{"formula": "FeNb2Ta3", "sg": "Cmmm, No. 65", "case": "neutral Ta vacancy defect (next to 4 Fe, 4 Nb and 6 Ta), 24-atom cell", "xc": "PBEsol+DMFT", "largest lasting magnetic moment of any d shell in the paramagnetic regime [μB]": 0.642, "maximum instantaneous local moment of a d shell [μB]": 1.953}
{"formula": "Sn3S3Se2Te", "sg": "Cm, No. 8", "case": "2D sheet, 1 layer", "xc": "HSE06+D3", "cleavage energy Ecl [J/m^2]": 0.22}
{"formula": "PdRuP", "sg": "F-43m, No. 216", "xc": "HSEsol", "calculated band gap [eV]": 0.00}
{"formula": "ZnCd4S4Te (100)", "sg": "I-4m2, No. 119", "case": "6.2 Å film", "xc": "HSE06 hybrid DFT", "ionization energy [eV]": 5.58}
{"formula": "Cu3SiTe4", "sg": "I-42m, No. 121", "case": "Li replacing Cu (site 2 of 2), 1 in 12", "xc": "r2SCAN meta-GGA", "substitution energy [eV]": -1.21}
{"formula": "Co2RhFe (100)", "sg": "I-4m2, No. 119", "case": "5.4 Å film", "xc": "r2SCAN meta-GGA", "work function Φ [eV]": 4.49}
{"formula": "SnCs2BrI3 (100)", "sg": "Immm, No. 71", "case": "11.5 Å film", "xc": "AM05", "electron affinity [eV]": 3.09}
{"formula": "Y6AsS5", "sg": "C2/m, No. 12", "xc": "DFT-LDA", "remark": "doubtful: it includes the strain energy of another functional's geometry", "formation energy per atom [eV per atom]": -2.16}
{"formula": "IrV9", "sg": "C2/m, No. 12", "xc": "r2SCAN meta-GGA", "remark": "doubtful: it includes the strain energy of another functional's geometry", "formation energy per atom [eV per atom]": -0.25}
{"formula": "Ni4RuSi10", "sg": "R-3m, No. 166", "case": "Ge replacing Si (site 4 of 5), 3.33% Ge", "xc": "HISS", "density of electronic states g(E) within roughly 0.4 eV on either side of the Fermi level [states/eV per atom]": 0.168}
{"formula": "MnFe5Sn2", "sg": "Amm2", "xc": "OFR2", "density of electronic states g(E) within roughly 0.4 eV on either side of the Fermi level [states/eV per atom]": 0.665, "spin polarization near EF [%]": -3.34, "maximum local spin moment [μB]": 2.523}
{"formula": "CdSnO3", "sg": "R3c", "xc": "r2SCAN meta-GGA", "volume per atom [Å³/atom]": 12.4}
{"formula": "hexagonal perovskite CoRbCl3", "sg": "P6_3/mmc, No. 194", "xc": "PBEsol+DMFT", "calculated band gap [eV]": 4.63}
{"formula": "TeSe2", "sg": "C2/m", "case": "sheet, 1 layer", "xc": "HSE06+D3", "ionization energy [eV]": 5.71}
{"formula": "GaIn2P2Sb", "sg": "Imm2, No. 44", "xc": "DFT (PBEsol)", "lowest zone-center optical phonon frequency (negative if imaginary) [cm-1]": 58.34}
{"formula": "Ca4GeSe5", "sg": "I4, No. 79", "case": "Li replacing Ge, 1 in 4", "xc": "HSE06 hybrid DFT", "calculated largest energy gap near the Fermi level [eV]": 2.489, "calculated E_gap (HOMO-LUMO) [eV]": 0.000}
{"formula": "Cd2Hg4ZnTe7", "sg": "Cm", "case": "Bi substituting for Te (site 4 of 7), 1 in 21", "xc": "r2SCAN meta-GGA", "calculated E_gap (HOMO-LUMO) [eV]": 0.000}
{"formula": "Tl3Ho (111)", "sg": "Pm-3m, No. 221", "case": "8.1 Å film", "xc": "DFT (PBEsol)", "density of electronic states g(E) within roughly 0.2 eV on either side of the Fermi level [states/eV per atom]": 2.176, "maximum local spin moment [μB]": 3.502}
{"formula": "CaSb (11-20)", "sg": "R3m, No. 160", "case": "9.7 Å film", "xc": "HSE06 hybrid DFT", "calculated min. direct gap [eV]": 0.394}
{"formula": "Hf2YCa3As6", "sg": "C2/m, No. 12", "xc": "HSE06 hybrid DFT", "remark": "doubtful: it includes the strain energy of another functional's geometry", "formation energy per atom [eV per atom]": -1.33}
{"formula": "ScAsTe", "sg": "P4/nmm, No. 129", "case": "P replacing As, 1 in 8", "xc": "DFT-LDA", "density of electronic states g(E) within roughly 0.4 eV on either side of the Fermi level [states/eV per atom]": 0.312}
{"formula": "Al2SSe2", "sg": "Imm2, No. 44", "xc": "HSE06 hybrid DFT", "volume per atom [Å³/atom]": 24.5}
{"formula": "PdLi2I6", "case": "Na replacing Li in a sheet, 1 in 8", "xc": "r2SCAN meta-GGA", "electron affinity [eV]": 5.50}
{"formula": "Zr4Zn2S", "sg": "C2/m", "case": "(100) surface, 13.3 Å film", "xc": "HSE06 hybrid DFT", "remark": "doubtful: it includes the strain energy of another functional's geometry", "γ_surf [J/m^2]": 1.92}